Calculated properties

- NiCoO3 (space group R-3): DFT-LDA (remark: doubtful: it includes the strain energy of another functional's geometry) formation energy from the elements -1.30 eV atom⁻¹
- CaSrNI (space group P-3m1), (0001) biaxial strain, ε = -1.5%: vdW-DF-cx calculated minimum direct band gap 2.015 eV